## clean RuAl(110) slab, surface Ru atom (bonded to 6 Al and 4 Ru, and to N of the adsorbate; 0.2 Å above the adsorbate-free surface's top heavy atom) beside intact adsorbed N2O, adsorbed at an areal density of 1.00/nm²
r2SCAN+rVV10 results
remark: at best metastable, as a reacted form is lower
shortest Ru–Al bond: 2.61 Å
longest Ru–Al bond: 2.77 Å
shortest Ru–Ru bond length: 2.92 Å
max. Ru-Ru bond distance: 3.11 Å
ruthenium–nitrogen bond distance to the adsorbate: 1.88 Å

## a-InGaZnO (In:Ga:Zn = 4:2:3), O atom (bonded to 1 In and 3 Zn; 3.74 Å from the defect) at an O vacancy holding one H (charge -1; as H on metal; the missing O was bonded to 1 In, 1 Ga and 2 Zn; nearest metals Zn at 1.6 Å, In at 2.0 Å, In at 2.2 Å, Zn at 2.3 Å and Ga at 3.0 Å)
r2SCAN meta-GGA results
remark: not checked against measurements; a learned potential made the glass; it may ionize in a larger cell; metals trap two of the electrons, and in HSE06 such forms are almost never as stable as charge +1; without the cell's charged background, about 0.2 eV higher per unit of positive charge; with the core hole its sign may differ
initial-state chemical shift of the O 1s binding energy from its mean in the defect-free film: -0.42 eV
initial-state O 1s core-level binding energy shift relative to the same atom in the defect-free structure: -0.02 eV

## hydroxylated wurtzite ZnO(0001), with 5.6 bridging OH per nm², Zn atom (in C2H5O3Zn; bonded to C, and to 2 O of the surface) of the adsorbed product of the step O-ZnEt* + O3 → O-Zn(CH2CH2-OOOH)* (earlier: ZnEt2 binds at O-H and loses Et as C2H6), coverage 0.92 per nm²
r2SCAN ΔSCF on r2SCAN+rVV10 geometries results
remark: not checked against measurements; the slab has an unscreened polarization field; the product may have lower forms
core-level Zn 2p3/2 binding-energy shift (relative to Zn bonded to 2 C in gaseous ZnEt2): -3.54 eV
initial-state part of the Zn 2p3/2 shift (relative to Zn bonded to 2 C in gaseous ZnEt2): -2.41 eV
final-state (screening) part of the Zn 2p3/2 shift (relative to Zn bonded to 2 C in gaseous ZnEt2): -1.13 eV

## Ru(0001)-(2×2) with 0.25 ML of O in hcp sites, Hf atom (in Cl3Hf; bonded to 3 Cl, and to O and Ru of the surface) of the adsorbed product of the step HfCl4 → HfCl3* + Cl*, adsorbed at an areal density of 0.99/nm²
r2SCAN ΔSCF on r2SCAN+rVV10 geometries results
remark: its lab check passed, but had no case like this; its calibration, in a metal, may not carry over; the product may have lower forms; less sure for a transition metal in a compound
Hf 4f7/2 binding energy (referenced to the Fermi level, calibrated to one measured line): 15.61 eV

## a-InGaZnO (In:Ga:Zn = 3:1:2), H atom (of a hydroxyl; nearest O at 0.999 and 1.64 Å; its O has In at 2.21 Å (which has 6 O), In at 2.21 Å (5 O), In at 2.21 Å (6 O)) at interstitial H (charge +1; as a hydroxyl; nearest metals Ga at 2.4 Å, In at 2.6 Å, In at 2.6 Å, Zn at 2.7 Å and In at 2.8 Å)
r2SCAN meta-GGA results
remark: such values missed their lab check, which had only other elements; a learned potential made the glass
electric quadrupole coupling constant C_Q of the ²H nucleus: 0.193 MHz
η_Q: 0.06

## elementary step CCCHO* + O* → CCCO* + OH* on Cu(111)
rev-vdW-DF2 results
remark: not checked against measurements
reaction energy E_rxn, non-interacting separate adsorbates: -0.31 eV

## Si, substitutional zinc atom, charge -1, spin 1/2, about Cs symmetry, nucleus: Zn with 4 Si at 2.35 to 2.50 Å, part of the defect, 2.5 Å from the atom with the most spin
r2SCAN on HSE06 geometries results
remark: the isotropic part lacks core polarization
isotropic hyperfine coupling constant of ⁶⁷Zn: -11.2 MHz
axial component (A∥ − A_iso)/2 of the ⁶⁷Zn hyperfine tensor: 9.54 MHz

## beta-Si3N4, substitutional carbon on the nitrogen site neighboring hydrogen at an interstitial site, charge 0, on the N site with 3 Si at 1.73 to 1.74 Å, atom: N with 3 Si at 1.72 to 1.74 Å, 2.5 Å from the defect
r2SCAN ΔSCF results
remark: such values missed their lab check
N 1s binding energy shift with respect to the corresponding site in the pristine bulk: -0.10 eV
N 1s XPS chemical shift vs. the mean of all nitrogen sites in the defect-free crystal: 0.00 eV
initial-state N 1s binding-energy shift with respect to the corresponding site in the pristine crystal: -0.09 eV
core-hole screening component of the nitrogen 1s XPS chemical shift vs. the same crystallographic site in the defect-free crystal: -0.01 eV